Calculated properties

a bilayer of MoSSe (Se-Mo-S from the bottom) on MoSSe (S-Mo-Se from the bottom) sliding from AbA BcB to AbA CaC stacking, under a vertical pressure of 4 GPa, sites lettered from the bottom, anions in capitals; r2SCAN+rVV10 (remark: not checked against measurements); lattice constant (fixed at the lone layer's): 3.236 Å; magnitude of the electrostatic potential step across a lone MoSSe layer on this lattice: 0.741 V; change in the electrostatic potential step (vacuum above minus below): 152.5 mV; switchable 2D polarization (half the magnitude of the change in the vertical dipole per area): 0.675 pC/m; sliding barrier: 35.11 meV per unit cell; sliding barrier per area: 3.873 meV/Å²
Al(CH3)3* → Al(CH3)2* + CH3* over NiAl(110) terminated by Al and Ni, cyclopentadienyl precoverage 3.7 nm⁻², A = 1.64 nm²; harmonic transition-state theory on rev-vdW-DF2 (remark: this method missed its lab check on clean surfaces' barriers; an adsorbed state may be short-lived; the barrier may be too high, as the path starts above the reactants' lowest state; the saddle has no imaginary mode on a rigid slab; the saddle is mainly another motion than the bond's breaking); log10 of the backward rate constant in s⁻¹ (300 °C, per site at unit coverages): 3.1
magnesium monoxide, Sc_Mg-Sc_Mg associate, charge +1, spin 1/2, about D2h symmetry, nucleus: Sc with 6 O at 2.11 to 2.17 Å, part of the defect and with the most spin, mean of 2 alike; HSE06 (remark: not checked against measurements); quadrupole coupling eQVzz/h of ⁴⁵Sc: 1.94 MHz; field-gradient asymmetry η: 0.45
antipolar Pbca phase of Hf0.5Zr0.5O2 with 6.25% of the cations replaced by Al, another 6.25% by Gd and 3.12% of the O atoms removed for charge compensation, stress-free, Hf14Zr14Al2Gd2O62 SQS supercell, one configuration; r2SCAN (remark: not checked against measurements); energy relative to the polar Pca21 phase: -14.3 meV per formula unit
interstitial rhodium impurity in amorphous hydrogenated carbon (a-C:H, 36% H), defect charge -1, EF at mid-gap, mean over cells (lowest-energy site in each); HSE06 on r2SCAN geometries (remark: not checked against measurements; the glass is a bond-switching model; the glass settled further in some cells); solution energy (against a free Rh atom): -2.40 eV
single C adatom on clean InAs(110); r2SCAN+rVV10 (remark: not checked against measurements; a lower site may have been missed; one such structure, met by chance); adsorption energy from the free atom, once it has entered or rearranged the surface: -4.183 eV
cuprite red copper oxide, Cl_O, M_tot = 1 μ_B at q = 0, M_tot = 0 μ_B at q = -1, metastable state at q = -1; HSE06 (remark: it has rearranged away from the named sites; one charge is never the lowest (negative U); from an extrapolated curve; such barriers missed their lab check, and real ones can be far lower); classical capture barrier from the configuration-coordinate curves (hole capture at charge -1): 2.34 eV
La substituting for Al near the a-Al2O3/a-InGa3Zn2O8 interface, 0.4 Å deep in the a-InGa3Zn2O8 layer measured from interface 1, bonded to 5 O; HSE06 (remark: one site in one model; this method missed its lab check); isotropic O-17 hyperfine coupling of the atom with the most spin (charge state +1): -82.6 MHz
monoclinic zirconium(IV) oxide (P21/c), C_i, spin magnetic moments of 1 and 0 μB in charge states +1 and 0, respectively; HISS (remark: one charge is never the lowest (negative U); such values missed their lab check); vertical emission energy if radiative (electron capture at charge +1): 0.33 eV; vertical photoionization energy (electron release from charge 0): 3.33 eV
Li-Ti co-doped wurtzite GaN with 4.17% Li and 8.33% Ti on the cation sites, cell relaxed to zero stress, single Ga42Ti4Li2N48 SQS, lowest-energy polarization inversion path found with no imposed uniformity, 48 f.u.; HSE06 on r2SCAN+rVV10 geometries (remark: not checked against measurements); switching barrier: 83.4 meV per formula unit
cleavage of CH3C* into CH2C* and H* on the Al/Cu-terminated (101) surface of θ-phase CuAl2; harmonic transition-state theory on optB88-vdW//rev-vdW-DF2 (remark: the same calculation in rev-vdW-DF2 missed its lab check on barriers; the surface itself rearranges); log10 of the backward rate constant in s⁻¹ (300 °C, per site at unit coverages): 4.4
amorphous phase of In-Ga-Zn-O with 4:1:1 cation stoichiometry, In atom (bonded to 6 O at 2.10 to 2.28 Å), pristine structure from quench run 5; r2SCAN (remark: such values missed their lab check, which had only other elements; a learned potential made the glass); quadrupole coupling C_Q of ¹¹⁵In: -204 MHz; field-gradient asymmetry η: 0.61
β-Si3N4(10-10) with 4.5 NH2 and 4.5 NH per nm², etch step (*N)3SiF + HCl(g) → (*N)2SiClF + *NH (HCl breaking the Si-N back bond), 1.32 nm² cell; transition-state theory on rev-vdW-DF2//r2SCAN+rVV10 (remark: r2SCAN+rVV10 missed its lab check on barriers; a higher saddle may lie on the way); log10 of the rate of crossing the barrier in s⁻¹ (from the gas at 1 Torr, per free site, 600 °C): -3.0
Ga vacancy point defect near the junction of GaN(0001) and Al0.25Ga0.75N lattice-coherent with it in the plane, 6.1 Å into the Al0.25Ga0.75N from interface 2, the N-face (000-1) of GaN against Al0.25Ga0.75N, site bonded to 4 N; HSE06 (remark: one site in one model; a broken-symmetry spin state; this method missed its lab check); effective correlation energy U (charge 0): 0.71 eV
single Al adatom at an Mn-substituted B-type step of Al(111), with every second edge atom replaced by Mn; transition-state theory on r2SCAN+rVV10 with PBEsol's prefactor (remark: this method missed its lab check on barriers; the added element's arrangement is assumed); rate per path of hopping along the step's foot (25 °C): 14000 s⁻¹; rate per path of hopping along the step's foot (100 °C): 680000 s⁻¹; rate per path of hopping along the step's foot (250 °C): 5.9e+07 s⁻¹; rate per path of hopping along the step's foot (400 °C): 7e+08 s⁻¹
aqueous conversion of [Ti(H2PO4)(H3PO4)(OH)(H2O)3]²⁺ (octahedral, singlet, ligand bound by 2 phosphoryl O, protonated at phosphoryl O ×5) to [Ti(H3PO4)2(OH)2(H2O)2]²⁺ (octahedral, singlet, ligand bound by 2 phosphoryl O, protonated at phosphoryl O ×6), balanced by liquid water; ligand, in any protonation state: phosphate; r2SCAN-D4/SMD//B3LYP-D4 with no outer waters (remark: not checked against measurements); standard Gibbs energy change at 25 °C: 16.2 kJ/mol
Si(100)-(2×1):Cl with one Cl per dimer atom, etch step Cl2(g) → Cl (on the site's neighbour Si) + Cl (on the site's own Si), with the surface's Si-Si parted (the first reaction of Cl2 near the Si-Si back bond of (*O)(*Si)(*SiCl)SiCl; O inserted in one of its back bonds), in-plane cell area of 1.18 nm²; r2SCAN+rVV10; zero-point correction to the activation barrier (from the adsorbed state): -0.01 eV; zero-point correction to the transition-state energy (relative to the separated reactants): 0.00 eV; zero-point correction to the adsorption energy before reaction: 0.01 eV; zero-point correction to the reaction energy (from the separated reactants to the product): 0.05 eV
4H-carborundum, Mo_Si, 4H polytype, charge -1, spin 3/2, on the quasi-cubic site of Si, about Cs symmetry, nucleus: Si with 4 C at 1.85 to 1.92 Å, 3.12 Å from the atom with the most spin; HSE06; net spin on the atom (in its Voronoi cell): 0.055 electrons; net s spin on the atom (in its PAW sphere): 0.005 electrons; net p spin on the atom (in its PAW sphere): 0.009 electrons; net d spin on the atom (in its PAW sphere): 0.008 electrons
pristine surface of amorphous Al2O3, surface O atom (bonded to 2 Al, and to Si of the adsorbate; 0.1 Å above the adsorbate-free surface's top heavy atom) beside reacted SiMe3Cl (split into C3H9Si (on O) and Cl (on Al)), 0.90 nm⁻² coverage; r2SCAN+rVV10 (remark: one small patch, and a learned potential made the glass; other products may be lower); shortest bond length O-Al: 1.83 Å; longest bond length O-Al: 1.93 Å; bond length O-Si (to the adsorbate): 1.72 Å
ZnTe:N (F-43m, [N] = 1.1×10²¹ cm⁻³, 6.25% of the Te sublattice), periodic doping, neutral charge state, lattice vectors held at pristine r2SCAN+rVV10 values, SOC off; TASK on r2SCAN geometries (remark: not checked against measurements); dopant scattering potential for holes (rms matrix element times cell volume, between states 0.73 Å⁻¹ apart and 0.23 eV from the band edge): 72 eV Å³
SiO2/4H-SiC structure (polar faces) after nitridation, C atom (bonded to 2 H at 1.09 Å and 2 Si at 1.93 to 1.97 Å; bonded to the added H; 1.3 Å into the amorphous SiO2 from the interface at the Si face (0001) of 4H-SiC) at interstitial H (charge 0; spin moment 1 μB; 1.5 Å into the amorphous SiO2 from the interface at the Si face (0001) of 4H-SiC) in a stack; PBEsol ΔSCF on HSE06 geometries (remark: atoms' shifts narrowly missed their lab check; one small model of the interface; includes a wider rearrangement of the stack; atoms move off their sites; includes this model's interface dipole); initial-state part of the C 1s shift (relative to the mean line inside the 4H-SiC without the defect): -0.25 eV; final-state (screening) part of the C 1s shift (relative to the mean line inside the 4H-SiC without the defect): 0.62 eV
PF3 adsorbed on Ni-terminated δ-Ni2Si(100) (axes b < a < c) precovered with 15.3 Si per nm², A = 1.05 nm²; rev-vdW-DF2 (remark: this method missed its lab check on clean surfaces; it binds differently on the clean surface); change in adsorption energy from the clean surface (positive if weaker): 1.32 eV
GaN (P63mc), recoiling N atom, wurtzite structure, bonded to 4 Ga, 192-atom cell at 0 K, kicked about 3° off [10-10], 59° from pointing at a bonded neighbour, on a line that passes 0.5 Å from the Ga atom 3.7 Å ahead, one trajectory after a recoil of 20.6 eV; HSE06 on r2SCAN geometries (remark: not checked against measurements); energy stored in the relaxed damage: 8.02 eV
bare, unpassivated (001) surface of the C54 polymorph of TiSi2, surface Si atom (bonded to 2 Si and 4 Ti, and to W of the adsorbate; 0.1 Å below the adsorbate-free surface's top heavy atom) beside reacted WCl5 (split into Cl4W (on Si and Ti) and Cl (on Ti)), 0.64 nm⁻² coverage; r2SCAN on r2SCAN+rVV10 geometries (remark: the thin slab distorts; the surface is metastable, as it has a lower form; other products may be lower); Bader charge of Si (ground state): -0.25 e; Bader charge of Si (with the core hole, counting its charge): -1.00 e